DFT-PBEsol gives CuHg<sub>2</sub>TlTe<sub>4</sub> in Cm a lowest ω<sub>opt</sub>(Γ) (< 0 if imaginary) of 19.05 1/cm.
DFT-PBEsol predicts that AgRhSe<sub>2</sub> in R3m has a lowest ω<sub>opt</sub>(Γ) (< 0 if imaginary) of 43.29 1/cm.
DFT-PBEsol gives CaCu<sub>2</sub>O<sub>4</sub> in Pmna a lowest ω<sub>opt</sub>(Γ) (< 0 if imaginary) of 99.05 1/cm.
DFT-PBEsol gives GeSi3 in C2/m a lowest ω<sub>opt</sub>(Γ) (< 0 if imaginary) of 88.50 1/cm, an orientation-averaged phonon thermal conductivity at 300 K of 48.36 W/m-K and a lattice thermal conductivity (κ<sub>xx</sub> + κ<sub>yy</sub> + κ<sub>zz</sub>)/3 at 300 K with one isotope per element of 53.40 W/m-K. Experiment gives Si0.75Ge0.25 (alloy, amorphous) a thermal conductivity of 0.76 W/(m K) (298 K, sputtered film, out-of-plane).